Calculated properties

optB88-vdW run on Li3Zn (I4/mmm, no. 139) finished: average volume per atom = 15.6 Å^3/atom
HSE06 run on CoPS (Pmn2_1, no. 31), under uniaxial strain of +2% in the [100] direction finished: longest P bond length in the first coordination shell = 2.244 Å, strain averaged over the two transverse directions = -0.384 %
HSE06 run on CdCl3 (C2, no. 5) finished: average volume per atom = 35.2 Å^3/atom
LDA run on Cr2Ir (Fd-3m, no. 227) (remark: without LO-TO splitting) finished: maximum zone-center phonon frequency (no LO-TO splitting) = 303 1/cm